Computed values

formula	symmetry	case	functional	remark	average outward relaxation of the first-neighbor shell around the defect [Å]	largest displacement of a host atom [Å]
cubic Fr2NiCl6	Fm-3m	V_{Cl}^0 defect, supercell of 36 atoms	DFT-r2SCAN	-	0.183	0.264
In4N2AsSb	Pmm2	neutral Sb vacancy, 32-atom cell	DFT-r2SCAN	-	-0.370	0.605
trigonal Mg6La2Si3	P31m	V_{Si}^0 defect, supercell of 66 atoms	DFT-r2SCAN	-	-0.123	0.380
LaAuGa5	P4/mmm	neutral Au vacancy, 28-atom cell	DFT-r2SCAN	-	-0.263	0.263
Ti5Sn3O	P63/mcm	neutral Sn-on-Ti antisite (8-fold site), 36-atom cell	DFT-r2SCAN	-	0.074	0.111
cubic Pd3TlH	Pm-3m	V_{Pd}^0 defect, supercell of 40 atoms	DFT-r2SCAN	-	0.105	0.105
trigonal SnPt3SSe7	P3m1	V_{Pt}^0 defect (site 3 of 3), supercell of 48 atoms	r2SCAN+D3(BJ)	-	0.012	0.337
hexagonal Al3NP2	P6_3mc	Al_{P}^0 defect (site 2 of 2), supercell of 48 atoms	DFT-r2SCAN	-	0.160	0.267
Sr2ZnNSb	P21/m	neutral Sr-on-Zn antisite, 30-atom cell	DFT-r2SCAN	-	0.095	0.313
orthorhombic CaAgBi	Cmc2_1	V_{Ag}^0 defect, supercell of 24 atoms	DFT-r2SCAN	-	-0.103	0.211
orthorhombic Ti6InBi	Amm2	V_{Bi}^0 defect, supercell of 32 atoms	DFT-r2SCAN	-	-0.045	0.080
tetragonal Rh14CuAl	P4/mmm	V_{Rh}^0 defect (site 2 of 5), supercell of 32 atoms	DFT-r2SCAN	-	-0.038	0.049
tetragonal ZrFe4Al8	I4/mmm	Zr_{Fe}^0 defect, supercell of 26 atoms	DFT-PBEsol	-	0.117	0.160
InGa6P7	Imm2	neutral P vacancy (site 3 of 4), 28-atom cell	DFT-r2SCAN	-	-0.205	0.812
AuCu4Si	C2/m	neutral Si vacancy, 24-atom cell	DFT-r2SCAN	-	-0.040	0.156
orthorhombic MgY2S4	Cmc2_1	V_{Mg}^0 defect, supercell of 28 atoms	DFT-PBEsol	-	0.051	0.128
FeCo3	R-3m	neutral Co vacancy (next to 9 Co and 3 Fe), 36-atom cell	DFT-PBEsol	-	-0.019	0.056
tetragonal SrRuP	P4/nmm	V_{Sr}^0 defect, supercell of 24 atoms	DFT-r2SCAN	-	0.006	0.070
trigonal RuNi2Al3	P-3m1	Al_{Ru}^0 defect, supercell of 36 atoms	DFT-r2SCAN	-	0.086	0.097
tetragonal YAlGe	I4/mmm	Ge_{Al}^0 defect, supercell of 30 atoms	DFT-r2SCAN	-	0.010	0.090
rhombohedral MnSnIn4S8	R3m	V_{S}^0 defect (next to 4 In), supercell of 28 atoms	DFT-PBEsol	not the ground state	-0.177	0.960
orthorhombic La2AlSi	Amm2	V_{La}^0 defect (next to 3 Al and 4 Si), supercell of 48 atoms	DFT-r2SCAN	-	0.074	0.157
cubic Cd3ZnSe4	P-43m	V_{Se}^0 defect, supercell of 32 atoms	DFT-r2SCAN	-	-0.295	0.651
triclinic NiAsO2	P1	V_{O}^0 defect (site 1 of 4), supercell of 32 atoms	DFT-r2SCAN	not the ground state	0.016	0.326
SrRuSi3	I4mm	neutral Si-on-Ru antisite, 25-atom cell	DFT-r2SCAN	-	0.154	0.163
Y2Hf2N3	C2/m	neutral Y vacancy, 35-atom cell	DFT-r2SCAN	-	0.134	0.196
tetragonal Cr4AgZnS8	I-4m2	Ag_{Cr}^0 defect, supercell of 28 atoms	DFT-PBEsol	-	0.162	0.234
orthorhombic MgTi4N5	Immm	V_{N}^0 defect (site 2 of 3), supercell of 50 atoms	DFT-r2SCAN	-	0.078	0.135
rhombohedral KNa2LaCl6	R3	La_{Na}^0 defect (site 2 of 2), supercell of 30 atoms	DFT-r2SCAN	-	0.051	0.196
orthorhombic Ti12InSn3	Pmmm	V_{Ti}^0 defect (site 3 of 5), supercell of 32 atoms	DFT-r2SCAN	-	0.000	0.125
YMnGeO5	P-1	neutral Y vacancy, 32-atom cell	DFT-r2SCAN	-	0.227	0.496
cubic Ni3Sb	Pm-3n	V_{Sb}^0 defect, supercell of 32 atoms	DFT-r2SCAN	-	-0.217	0.229